Computed values

PBEsol on HSE06 geometries gives Zr on the Al site complexed with interstitial H in corundum (aluminum(III) oxide) (charge -2, spin 1, about C3 symmetry) (remark: not a gapped ground state in this method) a sum of Al atomic spin populations of 0.20 electrons, a sum of H atomic spin populations of 0.12 electrons, a sum of O atomic spin populations of 0.62 electrons and a sum of Zr atomic spin populations of 1.06 electrons. PBEsol on HSE06 geometries predicts that C on the N site complexed with Ge on the Al site in wurtzite aluminium nitride (charge -1, spin 1/2, about Cs symmetry) (remark: this charge is never the stable one) has a sum of Al atomic spin populations of 0.23 electrons, a sum of C atomic spin populations of 0.01 electrons, a sum of Ge atomic spin populations of 0.24 electrons and a sum of N atomic spin populations of 0.53 electrons.